| crystal | space group | system | theory | remark | result |
|---|---|---|---|---|---|
| WK4O5 | I4 | +1% isotropic strain within the (110) plane | PBEsol+D3(BJ)-ATM | - | theoretical bandgap energy 3.6 eV |
| Hg4PbS3Se2 | I4mm | - | DFT-HSE06 | doubtful: it includes the strain energy of another functional's geometry | formation energy from the elements -0.1 eV per atom |